Formula & Space group & System & Theory & Result \\
\hline
ZrNBr & R-3m & - & r²SCAN+rVV10 & shear modulus G 26 GPa; elastic modulus 67 GPa \\
orthorhombic LaIn₂Br₅ & #62 & - & HSE & computed bandgap energy 3.01 eV \\
monoclinic MoMn₃B₄ & #6 & - & r²SCAN & computed bandgap energy 0.00 eV \\
Mn2Al & I4/mmm & no spin & r²SCAN & density 6.71 g/cc; cohesive energy 3.33 eV/atom; total DOS at the Fermi energy 0.96 per eV per atom \\
wurtsalt ZnZrN₂ & - & - & AFQMC on cohesion (with the RPA's size correction) & cohesive energy from auxiliary-field quantum Monte Carlo 5.442 eV/atom; relative correlation contribution to the cohesive energy 44 % \\
tetragonal ScPd₁₅Pb₄(115) surface & #123 & - & r²SCAN & electron work function 4.51 eV \\
rhombohedral BaNiIr₂ & #160 & - & r²SCAN & density 10.65 g/cc; formation energy with respect to competing phases 65 meV/atom; cohesive energy 5.44 eV/atom; total DOS at the Fermi energy 0.65 per eV per atom \\
Li6ZnO4 & P42/nmc & - & HSE & computed bandgap energy 5.46 eV \\